First-principles data

We ran PBE on a (10-10)-oriented hexagonal InPtLa surface (#189) (slab thickness = 13.4 Å) and found that its near-Fermi-level density of states (DOS, window half-width ≈ 0.2 eV) is 0.782 states/eV per atom.

When a sheet of WMoS2Se2 (Cm) (2 layers) is calculated with PBE+D3(BJ), the average nearest-neighbor distance is 2.446 angstrom, the distance between the outermost atomic planes is 9.652 angstrom and the average interlayer spacing is 6.258 angstrom.

When a neutral Cu interstitial in CsAuSe (Cmcm) (24-atom cell, from the pure elements) is calculated with PBE, the defect formation energy is 2.02 eV.

We ran LDA on TiSnO4 (I-4m2) and found that its theoretical largest eigenvalue gap in the neighborhood of the Fermi level is 2.391 eV and its theoretical occupied-unoccupied gap is 2.391 eV.